[PBEsol on r²SCAN geometries] an extra Ga atom in amorphous Si3N4, charge +1, mean over cells (remark: not checked against measurements; a learned potential made the glass; an electronic state is unsure; the guest binds to a flaw of the glass in some cells; a lower path may be missing): barrier to migrate 10 Å from its lowest site = 4.36 eV
[HSE06 on r²SCAN geometries] interstitially incorporated Rh in amorphous HfO2, charge state +1, averaged over cells (remark: not checked against measurements; a learned potential made the glass; an electronic state is unsure; a lower path may be missing): barrier to migrate 10 Å from its lowest site = 3.33 eV
[HSE06 on r²SCAN geometries] interstitially incorporated Al in amorphous Na2Si2O5, charge state +3, averaged over cells (remark: not checked against measurements; a learned potential made the glass; a lower path may be missing): barrier to migrate 10 Å from its lowest site = 3.81 eV
[DD-PBE0 on r²SCAN geometries] interstitially incorporated La in amorphous ZrO2, charge state +3, averaged over cells (remark: not checked against measurements; a learned potential made the glass; a lower path may be missing; a saddle is unconfirmed): barrier to migrate 10 Å from its lowest site = 6.86 eV
[DD-PBE0 on r²SCAN geometries] an extra Cd atom in organosilicate glass (SiCOH) with two methyl groups to three Si, charge 0, mean over cells (remark: not checked against measurements; the glass is a bond-switching model): barrier to migrate 10 Å from its lowest site = 0.64 eV
[DD-PBE0 on r²SCAN geometries] interstitially incorporated Y in amorphous Si4O5N2, charge state 0, averaged over cells (remark: not checked against measurements; a learned potential made the glass; charge or spin leaves the guest in some cells; a lower path may be missing): barrier to migrate 10 Å from its lowest site = 3.48 eV
[DD-PBE0 on r²SCAN geometries] interstitially incorporated Li in amorphous Ga2O3, charge state +1, averaged over cells (remark: not checked against measurements; a learned potential made the glass): barrier to migrate 10 Å from its lowest site = 1.95 eV
[DD-PBE0 on r²SCAN geometries] one extra Al atom in phosphosilicate glass whose P:Si atomic ratio is 1:8, charge state 0, averaged over cells (remark: not checked against measurements; the glass is a bond-switching model; a saddle is unconfirmed; charge or spin leaves the guest in some cells; a lower path may be missing): barrier to migrate 10 Å from its lowest site = 6.52 eV
[r²SCAN+rVV10 on r²SCAN geometries] additional lanthanum atom in an a-C:H matrix with 36 atomic percent hydrogen, charge state 0, averaged over cells (remark: not checked against measurements; the glass is a bond-switching model; charge or spin leaves the guest in some cells; a lower path may be missing): barrier to migrate 10 Å from its lowest site = 2.50 eV
[r²SCAN+rVV10 on r²SCAN geometries] excess Zn atom dissolved in porous OSG (SiCOH) at two methyl groups per three Si, charge state 0, averaged over cells (remark: not checked against measurements; the glass is a bond-switching model): barrier to migrate 10 Å from its lowest site = 0.10 eV
[DD-PBE0 on r²SCAN geometries] excess Li atom in BPSG with B:P:Si = 3:2:14, charge state +1, averaged over cells (remark: not checked against measurements; the glass is a bond-switching model): barrier to migrate 10 Å from its lowest site = 1.69 eV
[PBEsol on r²SCAN geometries] extra Na atom in H-free amorphous silicon oxycarbide with 9% C, charge state +1, averaged over cells (remark: not checked against measurements; the glass is a bond-switching model): barrier to migrate 10 Å from its lowest site = 0.56 eV
[HSE06 on r²SCAN geometries] an extra K atom in amorphous Y2O3, charge +1, mean over cells (remark: not checked against measurements; a learned potential made the glass): barrier to migrate 10 Å from its lowest site = 3.27 eV
[r2SCAN] interstitially incorporated Zn in amorphous Ta2O5, charge state +2, averaged over cells (remark: not checked against measurements; a learned potential made the glass): barrier to migrate 10 Å from its lowest site = 1.39 eV
[PBEsol on r²SCAN geometries] interstitially incorporated Cu in amorphous Sc2O3, charge state 0, averaged over cells (remark: not checked against measurements; a learned potential made the glass; charge or spin leaves the guest in some cells): barrier to migrate 10 Å from its lowest site = 1.27 eV
[r2SCAN] interstitial Cu in a-SiOₓ with stoichiometry parameter x = 1.75, charge state 0, averaged over cells (remark: not checked against measurements; the glass is a bond-switching model): barrier to migrate 10 Å from its lowest site = 0.75 eV
[HSE06 on r²SCAN geometries] interstitially incorporated Ru in amorphous Zn2SiO4, charge state +2, averaged over cells (remark: not checked against measurements; a learned potential made the glass; a lower path may be missing): barrier to migrate 10 Å from its lowest site = 3.10 eV
[DD-PBE0 on r²SCAN geometries] excess Sb atom dissolved in porous OSG (SiCOH) at two methyl groups per three Si, charge state 0, averaged over cells (remark: not checked against measurements; the glass is a bond-switching model; charge or spin leaves the guest in some cells; a saddle is unconfirmed): barrier to migrate 10 Å from its lowest site = 2.33 eV
[r²SCAN+rVV10 on r²SCAN geometries] Mo interstitial in a-SiOCN with 11% H, charge state +1, averaged over cells (remark: not checked against measurements; the glass is a bond-switching model; an electronic state is unsure; a lower path may be missing): barrier to migrate 10 Å from its lowest site = 2.04 eV
[HSE06 on r²SCAN geometries] excess Ga atom dissolved in porous OSG (SiCOH) at two methyl groups per three Si, charge state +1, averaged over cells (remark: not checked against measurements; the glass is a bond-switching model): barrier to migrate 10 Å from its lowest site = 0.45 eV
[r²SCAN+rVV10 on r²SCAN geometries] added aluminum atom in densified amorphous SiO2, charge state 0, averaged over cells (remark: not checked against measurements; the glass is a bond-switching model): barrier to migrate 10 Å from its lowest site = 2.87 eV
[r2SCAN] single Co interstitial in borosilicate glass containing four B per 15 Si atoms, charge state 0, averaged over cells (remark: not checked against measurements; the glass is a bond-switching model; an electronic state is unsure): barrier to migrate 10 Å from its lowest site = 1.26 eV
[PBEsol on r²SCAN geometries] added K atom in a-SiCN:H (H content 21 at.%), charge state 0, averaged over cells (remark: not checked against measurements; the glass is a bond-switching model; charge or spin leaves the guest in some cells; the guest binds to a flaw of the glass in some cells; a lower path may be missing): barrier to migrate 10 Å from its lowest site = 2.53 eV
[r2SCAN] interstitial In atom in a-SiC:H with 42% H, charge state 0, averaged over cells (remark: not checked against measurements; the glass is a bond-switching model; charge or spin leaves the guest in some cells): barrier to migrate 10 Å from its lowest site = 1.91 eV